DFT results

PBE gives TiV2WN4 [No. 25] (ε_biax = -1.6% in the (001) plane) a unit cell dimension a of 2.773 angstrom, a lattice parameter b of 5.369 angstrom, a cell length c of 4.905 angstrom, a volumetric mass density of 8.860 g/cm³, a mean nearest-neighbour distance of 2.088 angstrom and a shortest W–X distance (X in the first shell) of 2.089 angstrom.

HSE06@PBE gives a sheet of SnBiSbTe4 (-1.5% biaxial strain in its plane) a calculated smallest direct gap of 1.065 eV.

PBEsol gives Ba2PrSbO6 [Fm-3m] (+2.4% biaxial strain in the (110) plane) a volumetric mass density of 6.551 g/cm³, a mean nearest-neighbour distance of 2.238 angstrom, a shortest Sb–X distance (X in the first shell) of 2.018 angstrom, a d_max from Sb to its first coordination shell of 2.051 angstrom and an out-of-plane strain normal to (110) of -2.039 %. Measurements on unstrained Ba2PrSbO6 (Fm-3m) find a density of 6.676 g/cm³.

PBE gives CrCoSi6As6 [P21] an atomic volume of 18.4 Å^3/atom.

LDA gives LaGdO2Se [No. 156] (at the lattice parameters of LaGdO2S) a magnetic moment per atom of 1.40 μ_B/atom.

PBE predicts that Ba2TiTaO6 [No. 123] (ε_biax = +1% in the (001) plane) has an atomic volume of 13.8 Å^3/atom.

MACE-MPA-0 (machine-learned potential) gives ordered Hf0.5Zr0.5O2 [No. 166] an atomic volume of 11.2 Å^3/atom.

r²SCAN predicts that NbBiCl [No. 156] has a density of states within about 0.2 eV of the Fermi energy of 0.532 states/eV per atom and a mean carrier speed at the Fermi energy of 4.535 10⁵ m/s.

rSCAN predicts that rhombohedral CsGeCl3 has an atomic volume of 31.7 Å^3/atom.

PBEsol gives Ba3Sn2As4 [No. 14] (+1.2% [001] uniaxial strain) a me* of 0.54 m_0.

PBE predicts that Hg2Be2S3Se [No. 156] has a me* of 0.11 m_0.

PBEsol predicts that ordered In0.25Al0.75N [No. 156] (at the lattice parameters of InGa3N4) has a calculated bandgap energy of 1.20 eV.

HSEsol gives a two-dimensional crystal of ordered Mo0.25W0.75Se2 a calculated smallest direct gap of 2.089 eV.

LDA predicts that InBi [No. 129] has a mean carrier speed at the Fermi energy of 6.828 10⁵ m/s.

revTPSS predicts that BaVSe3 [No. 194] (FM spin arrangement) has a magnetic moment per atom of 0.19 μ_B/atom.

HSE06@PBE predicts that rh-In2O3 (ε_biax = +2% in the (0001) plane) has a calculated smallest direct gap of 2.548 eV. Measurements on unstrained In2O3 (Ia-3) find a band gap of 2.6 eV.

PBE+U predicts that Rb2Ni2Nb4O13 [No. 12] has a magnetic moment per atom of 0.19 μ_B/atom.

rSCAN gives VNbSiN [No. 160] (under an applied pressure of 3 GPa) a density of states within about 0.2 eV of the Fermi energy of 0.911 states/eV per atom and a mean carrier speed at the Fermi energy of 3.048 10⁵ m/s.

r²SCAN predicts that Na2La2Si3O10 [I4/mmm] (-1.6% biaxial strain in the (001) plane) has a unit cell dimension a of 3.471 angstrom, a cell length c of 29.78 angstrom, a volumetric mass density of 5.258 g/cm³, a mean nearest-neighbour distance of 1.882 angstrom, a shortest Na–X distance (X in the first shell) of 2.294 angstrom and a d_max from Na to its first coordination shell of 2.470 angstrom.

rigid-ion Morse (force field) gives MgNiTi2O6 [R3] (+2% biaxial strain in the (0001) plane, other dimensions held) a strain energy Es of 11.60 meV/atom and an average in-plane stress (σxx + σyy)/2 (tensile > 0) of 8.438 GPa.

PBEsol gives B5N2P3 [No. 44] ((010) in-plane biaxial strain of +3%, no out-of-plane cell relaxation) a calculated smallest direct gap of 0.675 eV.

PET-OMat-S (machine-learned potential) gives Mn2CoNi5 [Pmmm] a Hill shear modulus of 87.33 GPa, a VRH Young's modulus of 223.5 GPa, a polycrystalline Poisson's ratio ν (Hill average) of 0.280, a longitudinal sound speed in the polycrystalline material of 5.779 km s⁻¹, a shear sound speed (polycrystalline) of 3.196 km s⁻¹ and a Debye characteristic temperature from elastic data of 473.5 K.

Stillinger-Weber (force field) gives wurtzite GaN [No. 186] (-1% [0001] uniaxial strain) a strain energy Es of 1.102 meV/atom and a uniaxial tensile stress (negative in compression) of -3.057 GPa.

PBEsol predicts that CuInSn2P4 [I-4] has a Hill shear modulus of 37.73 GPa, a VRH Young's modulus of 96.82 GPa, an elastic constant C11 of 106.8 GPa, an elastic constant C12 of 58.39 GPa and an elastic constant C13 of 57.77 GPa.